## CrCoSn2 (P2/m)
MACE-MPA-0 (machine-learned potential) results
remark: without LO-TO splitting
maximum zone-center phonon frequency (no LO-TO splitting): 227 cm-1

## sodium indium oxide (NaInO) (F-43m), using the NaLiO cell parameters
DFT-PBE results
average nearest-neighbor distance ⟨d_NN⟩: 2.255 Å
In-site bond length averaged over the 4 nearest neighbours: 2.255 Å

## indium gallium aluminum selenide (In2GaAlSe6) (R3), under uniaxial strain of +2% in the [0001] direction
DFT-PBE results
remark: doubtful
density of electronic states g(E) within roughly 0.2 eV on either side of the Fermi level: 0.020 states/eV per atom

## CoPt2NiGe4 (Pm)
MS2 results
density of electronic states g(E) within roughly 0.2 eV on either side of the Fermi level: 0.365 states/eV per atom

## HgZnSeTe (R3m), +2.4% (0001) biaxial strain
Stillinger-Weber (force field) results
cell volume per atom: 29.0 Å³ per atom

## titanium niobium silicide (TiNbSi2) (Pmm2)
RPBE results
remark: doubtful: it includes the strain energy of another functional's geometry
formation energy: -0.40 eV per atom

## Ti6CN5 (P2/m)
DFT-PBEsol results
lattice constant a: 5.171 Å
unit-cell edge length b: 2.981 Å
c: 7.306 Å
D_calc: 5.444 g/cm3
average nearest-neighbor distance ⟨d_NN⟩: 2.102 Å
β (conventional cell): 90.05 deg

## vanadium cobalt arsenide (V4CoAs) (P4/mcc)
DFT-PBE results
lattice constant a: 5.758 Å
c: 4.880 Å

## B2SbAs (P-4m2)
PET-OMat-S (machine-learned potential) results
C44: 109.0 GPa
Hill-averaged Poisson ratio: 0.164
empirically estimated Vickers hardness: 14.06 GPa
polycrystalline longitudinal sound velocity: 6.424 km s⁻¹
aggregate shear-wave velocity V_S: 4.074 km s⁻¹
elastic-constant Debye temperature T_D: 527.7 K

## indium gallium aluminum arsenide (InGaAlAs3) (P3m1), under uniaxial strain of -0.75% in the [11-20] direction
PBE+D3(BJ) results
remark: doubtful: the gap is so narrow that the bands may be crossed or inverted
calculated minimum vertical band gap: 0.110 eV

## intermetallic Pd5In (Pmm2)
DFT-PBEsol results
formation energy: -0.16 eV per atom

## intermetallic RhCuAl4 (I422), under uniaxial strain of +3.6% in the [001] direction
DFT-PBE results
remark: doubtful
density of electronic states g(E) within roughly 0.2 eV on either side of the Fermi level: 0.381 states/eV per atom

## intermetallic Mo2RuCu (P4mm)
DFT-PBEsol results
D_calc: 10.59 g/cm3
average nearest-neighbor distance ⟨d_NN⟩: 2.614 Å
lattice constant a: 3.165 Å
c: 5.584 Å
Mo-site bond length averaged over the 14 nearest neighbours: 2.824 Å

## ZrGeO4 (P-4m2), at 6 GPa
DFT-PBEsol results
m_e*: 0.27 m0

## potassium lanthanum titanium oxide (KLaTi2O6) (Amm2)
DFT-r2SCAN results
calculated VBM–CBM gap: 2.29 eV

## lithium tantalum oxide (Li2TaO2) (P-3m1), [010], [100] shear strain component = +3%
vdW-DF-cx results
strain energy: 0.947 meV atom⁻¹
shear stress σ_s: 1.334 GPa